bare W(110), surface W atom (bonded to 10 W, and to N and F of the adsorbate; 0.1 Å above the adsorbate-free surface's top heavy atom; one of 2 alike) beside reacted NF3 (split into N (on W) and 3 × F (on W)), coverage 0.88 per nm² by r²SCAN+rVV10 (remark: other products may be lower) → shortest bond length W-W 2.68 Å, longest bond length W-W 3.29 Å, bond length W-N (to the adsorbate) 2.00 Å, bond length W-F (to the adsorbate) 2.31 Å